{"compound": "Mg5Ag2Sb4", "space_group": "I-4, #82", "system": "gap: G0W0, wavelength: 365, period: 100, width: 30, height: 150", "method": "Meep, on r2SCAN with the gap of G0W0 from r2SCAN", "wire-grid polarisation extinction ratio for 365 nm light [dB]": 41.7, "transmission of the wire grid at 365 nm [%]": 54}
{"compound": "ScVIr2Sb2", "space_group": "I-42d, #122", "system": "gap: HSE06, wavelength: 365, period: 100, width: 30, height: 150", "method": "an index that was given by hand", "remark": "with an index that was given by hand", "wire-grid polarisation extinction ratio for 365 nm light [dB]": 59.7, "transmission of the wire grid at 365 nm [%]": 59, "index of refraction of the film at 365 nm": 3.93, "film extinction coefficient at 365 nm": 2.43}
{"compound": "Sc2PtAuSiSb", "space_group": "R3m, #160", "method": "Meep, on r2SCAN with the gap of HSE06", "wire-grid polarisation extinction ratio for 365 nm light [dB]": 38.8, "transmission of the wire grid at 365 nm [%]": 63}
{"compound": "tungsten hemiboride", "space_group": "P42/mnm, #136", "method": "Meep, on r2SCAN", "wire-grid polarisation extinction ratio for 365 nm light [dB]": 31.6, "transmission of the wire grid at 365 nm [%]": 65}
{"compound": "bismuth oxyselenide", "space_group": "I4/mmm, #139", "method": "Meep, on r2SCAN with the gap of HSE06", "wire-grid polarisation extinction ratio for 365 nm light [dB]": 27.9, "transmission of the wire grid at 365 nm [%]": 62}
{"compound": "3R-CuRhO2", "system": "gap: HSE06, wavelength: 365, period: 100, width: 30, height: 150", "method": "Meep, on r2SCAN with the gap of HSE06", "wire-grid polarisation extinction ratio for 365 nm light [dB]": 15.6, "transmission of the wire grid at 365 nm [%]": 73}
{"compound": "Bi2SnS4", "space_group": "Pnma", "method": "Meep, on r2SCAN with the gap of HSE06", "wire-grid polarisation extinction ratio for 365 nm light [dB]": 48.1, "transmission of the wire grid at 365 nm [%]": 56}
{"compound": "Ba3LaPd3Si20", "space_group": "Pm-3n", "method": "Meep, on r2SCAN", "wire-grid polarisation extinction ratio for 365 nm light [dB]": 39.9, "transmission of the wire grid at 365 nm [%]": 63}
{"compound": "Hf4TiO5", "space_group": "P31m", "method": "Meep, on r2SCAN+U with the gap of HSE06", "wire-grid polarisation extinction ratio for 365 nm light [dB]": 30.3, "transmission of the wire grid at 365 nm [%]": 65}
{"compound": "SrRhSi3", "space_group": "I4mm, #107", "method": "Meep, on r2SCAN", "wire-grid polarisation extinction ratio for 365 nm light [dB]": 25.2, "transmission of the wire grid at 365 nm [%]": 65}
{"compound": "Pb2V3O9", "space_group": "P-3m1, #164", "method": "Meep, on r2SCAN", "wire-grid polarisation extinction ratio for 365 nm light [dB]": 25.1, "transmission of the wire grid at 365 nm [%]": 65}
{"compound": "YGaAl", "space_group": "P63/mmc", "system": "gap: HSE06, wavelength: 365, period: 100, width: 30, height: 150", "method": "Meep, on PBEsol", "wire-grid polarisation extinction ratio for 365 nm light [dB]": 35.2, "transmission of the wire grid at 365 nm [%]": 66}
{"compound": "Hf5FeOs2O", "space_group": "P4/mmm, #123", "method": "Meep, on r2SCAN", "wire-grid polarisation extinction ratio for 365 nm light [dB]": 38.4, "transmission of the wire grid at 365 nm [%]": 64}
{"compound": "B2 ScRu", "method": "Meep, on r2SCAN", "wire-grid polarisation extinction ratio for 365 nm light [dB]": 42.0, "transmission of the wire grid at 365 nm [%]": 61}
{"compound": "CrRe4N3", "space_group": "P-6m2", "system": "gap: HSE06, wavelength: 365, period: 100, width: 30, height: 150", "method": "Meep, on r2SCAN", "wire-grid polarisation extinction ratio for 365 nm light [dB]": 49.3, "transmission of the wire grid at 365 nm [%]": 60}
{"compound": "monoclinic As2Se3", "space_group": "P21/c", "method": "Meep, on r2SCAN+rVV10 with the gap of HSE06", "wire-grid polarisation extinction ratio for 365 nm light [dB]": 26.0, "transmission of the wire grid at 365 nm [%]": 64}
{"compound": "Sr3In4Ga2As6", "space_group": "C2/c", "method": "Meep, on r2SCAN", "wire-grid polarisation extinction ratio for 365 nm light [dB]": 54.1, "transmission of the wire grid at 365 nm [%]": 59}
{"compound": "ReMn3Al5Si3", "space_group": "P4mm", "system": "gap: HSE06, wavelength: 365, period: 100, width: 30, height: 150", "method": "Meep, on r2SCAN", "wire-grid polarisation extinction ratio for 365 nm light [dB]": 47.2, "transmission of the wire grid at 365 nm [%]": 54}
{"compound": "TaMoN", "space_group": "P4/nmm", "method": "Meep, on r2SCAN", "wire-grid polarisation extinction ratio for 365 nm light [dB]": 51.7, "transmission of the wire grid at 365 nm [%]": 60}
{"compound": "ScHf2Ir2PtSnBiTe", "space_group": "Imm2, #44", "method": "Meep, on r2SCAN with the gap of HSE06", "wire-grid polarisation extinction ratio for 365 nm light [dB]": 61.9, "transmission of the wire grid at 365 nm [%]": 59}
{"compound": "niobium diarsenide", "space_group": "C2/m, #12", "method": "Meep, on r2SCAN", "wire-grid polarisation extinction ratio for 365 nm light [dB]": 52.8, "transmission of the wire grid at 365 nm [%]": 59}
{"compound": "Nb2MoO3", "space_group": "P4/mmm, #123", "method": "Meep, on r2SCAN+U", "wire-grid polarisation extinction ratio for 365 nm light [dB]": 21.2, "transmission of the wire grid at 365 nm [%]": 65}
{"compound": "W2CuGaAl4", "space_group": "P42/mcm, #132", "method": "Meep, on r2SCAN", "wire-grid polarisation extinction ratio for 365 nm light [dB]": 53.0, "transmission of the wire grid at 365 nm [%]": 57}
{"compound": "Sc6In2O", "space_group": "Fm-3m", "method": "Meep, on r2SCAN", "wire-grid polarisation extinction ratio for 365 nm light [dB]": 18.4, "transmission of the wire grid at 365 nm [%]": 64}
{"compound": "Bi3Ir8Sb5Se6S2", "space_group": "P1", "method": "Meep, on r2SCAN with the gap of HSE06", "wire-grid polarisation extinction ratio for 365 nm light [dB]": 60.9, "transmission of the wire grid at 365 nm [%]": 57}
{"compound": "TiNiGe half-Heusler", "method": "Meep, on r2SCAN with the gap of HSE06", "wire-grid polarisation extinction ratio for 365 nm light [dB]": 43.0, "transmission of the wire grid at 365 nm [%]": 62}
{"compound": "Ni3CoO7", "space_group": "P-1, #2", "system": "gap: HSE06, wavelength: 365, period: 100, width: 30, height: 150", "method": "Meep, on r2SCAN", "wire-grid polarisation extinction ratio for 365 nm light [dB]": 24.3, "transmission of the wire grid at 365 nm [%]": 65}
{"compound": "Pt3Ga3Si4", "space_group": "Im-3m, #229", "method": "Meep, on r2SCAN", "wire-grid polarisation extinction ratio for 365 nm light [dB]": 43.9, "transmission of the wire grid at 365 nm [%]": 62}
{"compound": "ordered W0.5Mo0.5Si2", "space_group": "P4/mmm, #123", "system": "gap: HSE06, wavelength: 365, period: 100, width: 30, height: 150", "method": "an index that was given by hand", "remark": "with an index that was given by hand", "wire-grid polarisation extinction ratio for 365 nm light [dB]": 53.4, "transmission of the wire grid at 365 nm [%]": 58, "index of refraction of the film at 365 nm": 4.00, "film extinction coefficient at 365 nm": 2.75}
{"compound": "ordered Hf0.5Zr0.5RuTe", "space_group": "P-4m2, #115", "method": "Meep, on r2SCAN with the gap of HSE06", "wire-grid polarisation extinction ratio for 365 nm light [dB]": 51.7, "transmission of the wire grid at 365 nm [%]": 53}
{"compound": "W12Si23Bi4As", "space_group": "P4/nmm, #129", "system": "gap: HSE06, wavelength: 365, period: 100, width: 30, height: 200", "method": "Meep, on r2SCAN", "remark": "a lower bound", "wire-grid polarisation extinction ratio for 365 nm light [dB]": 67.0}
{"compound": "NiAu6", "space_group": "R-3m", "method": "Meep, on r2SCAN", "wire-grid polarisation extinction ratio for 365 nm light [dB]": 17.0, "transmission of the wire grid at 365 nm [%]": 61}